Simulation summary

* wurtzite-type GaN(0001) layer contacted on both sides by grounded WSi2(110) electrodes, 8 cation planes thick, tetragonal WSi2 strained to fit the film, abrupt single-domain model, at the interface that the polarization points away from: r2SCAN+rVV10 (remark: not checked against measurements; the electrode is strained by up to 6.1%; an electrode reconstructed) N(film)–Si(electrode) contacts per unit interface area 6.3 per nm², min. contact length (film N to electrode Si) 1.78 angstrom, average N(film)–Si(electrode) contact distance 1.81 angstrom, N(film)–W(electrode) contacts per unit interface area 5.1 per nm², min. contact length (film N to electrode W) 2.29 angstrom, average N(film)–W(electrode) contact distance 2.30 angstrom